Simulation summary

According to DFT (r2SCAN), Ir₆Zn₃ZrAl₂ [Immm, #71] (-1.5% isotropic strain within the (100) plane) has a min. optical phonon freq. at Γ (imag. as negative) of 83.60 cm^-1.

At the PET-OMat-S (machine-learned potential) level, CsZnCuSe₂ [Cmme, #67] shows a min. optical phonon freq. at Γ (imag. as negative) of -32.92 cm^-1.

According to MACE-MPA-0 (machine-learned potential), Sc₃Ir₂Cu [Cmmm, #65] has a min. optical phonon freq. at Γ (imag. as negative) of 43.09 cm^-1.

At the PET-OMAD-S (machine-learned potential) level, BiInSb2S6 [Imm2] shows a min. optical phonon freq. at Γ (imag. as negative) of -83.11 cm^-1.

According to hybrid DFT (HSE06), TaNiGa [F4̄3m, #216] (+1% isotropic strain within the (001) plane) has a min. optical phonon freq. at Γ (imag. as negative) of 196.6 cm^-1.

At the DFT (r2SCAN) level, TlScF₆ [R3̄, #148] (under 10 GPa) shows a min. optical phonon freq. at Γ (imag. as negative) of 39.73 cm^-1.

At the r2SCAN+D3(BJ) level, tin tetraiodide [P4̄3m, #215] shows a min. optical phonon freq. at Γ (imag. as negative) of 39.92 cm^-1.

According to DFT (r2SCAN), Sc₃Co₆In₂Ga [C2/m, #12] has a min. optical phonon freq. at Γ (imag. as negative) of 99.34 cm^-1.

At the DFT (r2SCAN) level, zinc-blende InP [F-43m] (-2% biaxial strain in the (110) plane) shows a min. optical phonon freq. at Γ (imag. as negative) of 303.3 cm^-1.

According to DFT-PBEsol, NaInTe2 [I-42d] has a min. optical phonon freq. at Γ (imag. as negative) of 27.17 cm^-1.

According to DFT-PBEsol, CuAuAg₄ [C2/m, #12] has a min. optical phonon freq. at Γ (imag. as negative) of 62.58 cm^-1.

According to DFT (r2SCAN), Al4AsBi3 [R3m] has a min. optical phonon freq. at Γ (imag. as negative) of 32.70 cm^-1.

At the DFT (r2SCAN) level, YLuPSbO8 [I-4m2] shows a min. optical phonon freq. at Γ (imag. as negative) of 87.40 cm^-1, a ⟨ε_∞⟩ of 3.408 and a zero-frequency electronic refractive index (directional average) of 1.846.

According to DFT-PBEsol, Zr₂CuAs₄ [P4̄m2, #115] (+0.75% isotropic strain within the (001) plane) has a min. optical phonon freq. at Γ (imag. as negative) of 86.09 cm^-1.

According to DFT-PBEsol, MgZn3Se2STe [Cm] has a min. optical phonon freq. at Γ (imag. as negative) of 63.03 cm^-1.

At the hybrid DFT (HSE06) level, inverse perovskite Ca₃SnO (+2.25% equibiaxial strain in (110), other strain components zero) shows a min. optical phonon freq. at Γ (imag. as negative) of 98.93 cm^-1.

At the MACE-MPA-0 (machine-learned potential) level, ScCo₂ZnGe₂ [P3̄m1, #164] shows a min. optical phonon freq. at Γ (imag. as negative) of 122.2 cm^-1.

According to r2SCAN+D3(BJ), Te₂Se [P6₃mc, #186] (uniaxial strain ε = +2% along [11̄00]) has a min. optical phonon freq. at Γ (imag. as negative) of 19.83 cm^-1.

According to DFT-PBEsol, MgBe₅S₂Te₄ [P3m1, #156] (under uniaxial strain of +3% in the [0001] direction, other dimensions fixed) has a min. optical phonon freq. at Γ (imag. as negative) of 31.73 cm^-1.

At the DFT-PBEsol level, LiZnNO4 [I-4] shows a min. optical phonon freq. at Γ (imag. as negative) of 137.4 cm^-1, a ⟨ε_∞⟩ of 2.948, a zero-frequency electronic refractive index (directional average) of 1.717 and a birefringence (n_e − n_o) of -0.002.

According to DFT-PBEsol, Mg2LaZn2 [I4/mmm] (-1% biaxial strain in the (110) plane) has a min. optical phonon freq. at Γ (imag. as negative) of 94.48 cm^-1.

At the DFT-PBEsol level, BeCu₂Br₄ [I4̄2m, #121] shows a min. optical phonon freq. at Γ (imag. as negative) of 52.10 cm^-1, a ⟨ε_∞⟩ of 4.509, a zero-frequency electronic refractive index (directional average) of 2.123 and a birefringence (n_e − n_o) of -0.017.

According to DFT (r2SCAN), BaCdTe₂ [I4̄m2, #119] has a min. optical phonon freq. at Γ (imag. as negative) of 50.89 cm^-1.

According to PET-OMat-S (machine-learned potential), Co₂PtNi [I4/mmm, #139] (-2% isotropic strain within the (100) plane) has a min. optical phonon freq. at Γ (imag. as negative) of 162.0 cm^-1.

According to BEEF-vdW, tungsten digermanide [I4/mmm, #139] (uniaxial strain ε = +0.75% along [100]) has a min. optical phonon freq. at Γ (imag. as negative) of 163.0 cm^-1.

At the DFT-PBEsol level, Na₂Al₂S₃Te [C2, #5] shows a min. optical phonon freq. at Γ (imag. as negative) of 69.00 cm^-1, a ⟨ε_∞⟩ of 4.660 and a zero-frequency electronic refractive index (directional average) of 2.159.

According to PET-OMat-S (machine-learned potential), Ta₆NiPt₃ [Amm2, #38] (+1.5% isotropic strain within the (100) plane) has a min. optical phonon freq. at Γ (imag. as negative) of 41.09 cm^-1.

At the DFT (r2SCAN) level, In₃GaS₄Te₂ [Cm, #8] shows a min. optical phonon freq. at Γ (imag. as negative) of 13.11 cm^-1.

At the DFT (r2SCAN) level, AgHg₂TlTe₄ [I4̄2m, #121] shows a min. optical phonon freq. at Γ (imag. as negative) of 21.48 cm^-1, an average κ_L at 300 K of 1.009 W/(m K), a lattice contribution to the thermal conductivity normal to the c axis at 300 K of 1.039 W/(m K), a κ_ph ∥ c at 300 K of 0.949 W/(m K) and an isotropic average of the lattice thermal conductivity tensor at 300 K in the absence of isotopic disorder of 1.011 W/(m K).

According to DFT (LDA), C11b Cr2Al [I4/mmm] (+1% uniaxial strain along [100]) has a min. optical phonon freq. at Γ (imag. as negative) of 231.9 cm^-1.

According to hybrid DFT (HSE06), BaPbSO6 [P312] has a min. optical phonon freq. at Γ (imag. as negative) of 87.28 cm^-1.

According to DFT (r2SCAN), Ga₂Al₅P₄As₃ [R3m, #160] has a min. optical phonon freq. at Γ (imag. as negative) of 46.32 cm^-1, an average κ_L at 300 K of 36.68 W/(m K), a lattice contribution to the thermal conductivity normal to the c axis at 300 K of 44.52 W/(m K), a κ_ph ∥ c at 300 K of 21.02 W/(m K) and an isotropic average of the lattice thermal conductivity tensor at 300 K in the absence of isotopic disorder of 37.14 W/(m K).